Computed values

tetragonal Hf2Sb3 (P4/nmm, No. 129) | r²SCAN+rVV10 | shear modulus 47 GPa | Young's modulus 121 GPa